Compound; Symmetry; Case; Functional; Result
ZrSnSe4; P2/m, no. 10; I dopant on a Se site (next to 2 Sn and 1 Zr), site fraction 1/16; PBE+D3(BJ); DOS within ~0.4 eV of EF 0.210 states/eV per atom
Y2O3 (yttrium(III) oxide); R-3c, no. 167; (0001) surface, 7.6 Å thin film; DFT-PBE; "average nearest-neighbor distance 2.159 Å; slab thickness d between the centres of the outermost atoms 5.920 Å; separation of the closest pair of atoms 2.067 Å"